Simulation summary

| compound | symmetry | system | functional | remark | result |
|---|---|---|---|---|---|
| one Cu adatom on free-standing monolayer 1H-MoS$_{2}$ with a 21.8° pentagon-heptagon tilt boundary containing Mo-Mo bonds | - | - | r2SCAN+rVV10 | this method missed its lab check | binding energy at the most stable site, relative to the free atom (positive = bound) 3.89 eV; saddle-point energy for permeation relative to the free atom -2.75 eV; energy relative to bulk Cu at its deepest site 0.25 eV; ΔE$_{TS}$ for passing through the sheet (ref. bulk Cu) 1.39 eV; energy at the global minimum site vs. adatom on the pristine sheet -2.11 eV; transition-state energy for passing through the sheet, relative to an adatom on the pristine sheet -0.97 eV |
| bare, unpassivated (100) TiN | - | surface Ti atom (bonded to 5 N, and to N of the adsorbate; 0.1 Å below the adsorbate-free surface's top heavy atom) beside intact adsorbed trimethyl(pyrrolidino)silane, coverage 0.86 per nm² | r2SCAN+rVV10 | - | shortest Ti–N bond length 2.07 Å; maximum bond distance r$_{max}$(Ti–N) 2.13 Å; bond length between surface Ti and adsorbate N 2.62 Å |
| gas-phase reaction CuCp2 + H2O → CuCp(OH) + CpH | - | - | ωB97M(2)//PBE0-D3(BJ) | not checked against measurements; the saddle lies below the separated products; the barrier from the reactants' complex may be much higher | H$_{TS}$ − ΣH(separated reactants) at 298 K, one step 61.6 kJ mol⁻¹ |
| the gas-phase abstraction Zn(C2H5)2 + CH3 → Zn(CH3CH)(C2H5) + CH4 | - | - | PW6B95-D3(BJ)//ωB97X-D3(BJ) | the same calculation in ωB97M-V missed its lab check on activation energies | activation enthalpy at 298 K relative to the separated reactants on the doublet surface 31.3 kJ mol⁻¹ |
| Pd$_{2}$Si$_{2}$Y | I4/mmm | averaged over orientations, single crystal with fully diffuse surfaces | RPBE + a Boltzmann size-effect model | not checked against measurements; its bulk resistivity comes from a calculation that missed its lab check | resistivity of a 5 nm wide square wire at 295 K 44.1 μΩ-cm; resistivity of a 10 nm wide square wire at 295 K 30.9 μΩ-cm; resistivity of a 20 nm wide square wire at 295 K 24.3 μΩ-cm; resistivity of a 50 nm wide square wire at 295 K 20.5 μΩ-cm |
| gaseous Mo(NCMe) | - | name: (acetonitrile)molybdenum | binary-encounter-Bethe (BEB) theory on Hartree-Fock orbitals with an ωB97M-V threshold | not checked against measurements; Hartree-Fock's electronic state may differ from DFT's | ⟨σ$_{ion}$ v⟩ for Maxwellian electrons at kT_e = 2 eV 9.8e-16 m³/s; ⟨σ$_{ion}$ v⟩ for Maxwellian electrons at kT_e = 3 eV 5.3e-15 m³/s; ⟨σ$_{ion}$ v⟩ for Maxwellian electrons at kT_e = 5 eV 2.5e-14 m³/s; ⟨σ$_{ion}$ v⟩ for Maxwellian electrons at kT_e = 10 eV 1e-13 m³/s |
| aqueous conversion of [Pd(C6H4N3)(H2O)3]⁺ (square planar, singlet, ligand bound by 1 ring N) to [Pd(C6H5N3)(OH)(H2O)2]⁺ (square planar, singlet, ligand bound by 1 ring N, protonated at ring N) | - | balanced by liquid water; ligand, in any protonation state: benzotriazole | ωB97M-V/SMD//B3LYP-D4 with no outer waters | not checked against measurements | ΔG⦵ at 25 °C -4.3 kJ mol⁻¹ |
| V_O defect in the interface region of a-SiO$_{2}$ on a-InGaZnO$_{4}$, interface model 2 | - | 0.5 Å into the amorphous InGaZnO4 from interface 2 | TASK | one site in one model; the glass itself may hold the carrier; the defect moves or rebonds away from this site; a lower structure may be missing; the same calculation in HSE06 missed its lab check | (+2/0) charge transition level above the VBM of amorphous InGaZnO$_{4}$ 2.37 eV |
| polar Pca2₁ HfO$_{2}$ with cation-site fractions of 3.12% Lu and 3.12% Ta | - | stress-free, one quasi-random Hf30LuTaO64 cell, single domain, axis 1 the long one and 3 along the polarization as counted from fluorite | hybrid DFT (HSE06) | not checked against measurements | piezo coefficient d33 -1.6 pm/V; piezo coefficient d31 -4.3 pm/V; piezo coefficient d32 -1.4 pm/V; piezo coefficient d15 -3.5 pm/V; piezo coefficient d24 5.6 pm/V; effective d33,f of a film clamped by its substrate, along c -3.18 pm/V |
| gas-phase reaction SbH2Me → SbH2 + Me | - | - | ωB97M-V//PBE0-D3(BJ) | - | reaction enthalpy for bond cleavage at 298 K 237.4 kJ mol⁻¹; reaction Gibbs energy, Δ$_{r}$G, at T = 298 K and p = 1 bar 194 kJ mol⁻¹; reaction Gibbs energy, Δ$_{r}$G, at T = 500 K and p = 1 bar 164 kJ mol⁻¹; reaction Gibbs energy, Δ$_{r}$G, at T = 700 K and p = 1 bar 135 kJ mol⁻¹ |
| isolated system of one neutral carbon atom and one neutral scandium atom | - | lowest electronic state found, classical scattering by the repulsive part of the potential, by centre-of-mass energy | scalar-relativistic MP2 | not checked against measurements | transport cross-section σ$_{tr}$ at E = 100 eV 1.92 Å²; transport cross-section σ$_{tr}$ at E = 300 eV 1.11 Å²; transport cross-section σ$_{tr}$ at E = 1000 eV 0.469 Å²; transport cross-section σ$_{tr}$ at E = 3000 eV 0.184 Å² |
| gas-phase DEA reaction SiH$_{2}$FI + e⁻ → SiH$_{2}$F⁻ + I | - | - | B2GP-PLYP-D3(BJ)//ωB97X-D3(BJ) | not checked against measurements | thermochemical threshold at 0 K 1.92 eV |